Simulation summary

compound	symmetry	system	method	remark	result
monoclinic HfO2	P21/c	S on O's site next to W on Hf's site, in its lowest form at each charge	HSE06	the supercell may bias an open shell's anisotropy; not checked against measurements	variation in defect formation energy with Fermi level at the top of the valence band, charge state +1, isotropic volume change of -1.5% 175 meV; variation in defect formation energy with Fermi level at the top of the valence band, charge state +1, isotropic volume change of +1.5% -200 meV; formation enthalpy change of the defect in charge state +1 with -2% equibiaxial strain in the (001) plane, Fermi energy at the valence-band edge 130 meV; formation enthalpy change of the defect in charge state +1 with +2% equibiaxial strain in the (001) plane, Fermi energy at the valence-band edge -242 meV; change in defect formation energy at -1% strain under uniaxial stress along [100], charge state +1, Fermi level at the VBM -12 meV; change in defect formation energy at +1% strain under uniaxial stress along [100], charge state +1, Fermi level at the VBM 5 meV
zinc blende CdTe	-	$\mathrm{V_{Te}}$ defect, lowest-energy structure taken separately for each charge	HSE06	not checked against measurements	variation in defect formation energy with Fermi level at the top of the valence band, charge state +2, isotropic volume change of -1.5% 140 meV; variation in defect formation energy with Fermi level at the top of the valence band, charge state +2, isotropic volume change of +1.5% -141 meV; ΔE$_{f}$ at -2% biaxial strain in the (001) plane, lowest-energy defect orientation, q = +2, E$_{F}$ = E$_{VBM}$ 223 meV; ΔE$_{f}$ at +2% biaxial strain in the (001) plane, lowest-energy defect orientation, q = +2, E$_{F}$ = E$_{VBM}$ 34 meV; E$_{form}$(ε = -1%) − E$_{form}$(ε = 0), uniaxial σ ∥ [110], q = +2, E$_{F}$ = E$_{V}$, lowest-energy orientation 110 meV; E$_{form}$(ε = +1%) − E$_{form}$(ε = 0), uniaxial σ ∥ [110], q = +2, E$_{F}$ = E$_{V}$, lowest-energy orientation 12 meV